Formula; Symmetry; Theory; Remark; Result
orthorhombic Nb2Pd; Fmmm; rev-vdW-DF2; -; formation energy -0.23 eV per atom
trigonal TiNb3S8; P-3m1; HSE06+D3(BJ); doubtful: it includes the strain energy of another functional's geometry; formation energy -1.28 eV per atom
trigonal Nb3Cr2Mo4; P-3m1; HSE06; doubtful; density of states within about 0.2 eV of the Fermi level 0.554 states/eV per atom
In5GaSb5As; P3m1; PET-OMAD-S (machine-learned potential); -; volume 32.5 Å³ per atom